Q: What does SevenNet-l3i5 (machine-learned potential) give for In$_{7}$NP$_{6}$ in R3m (remark: without LO-TO splitting)?
A: The highest phonon wavenumber at q = 0 (without LO–TO splitting) is 464 cm⁻¹.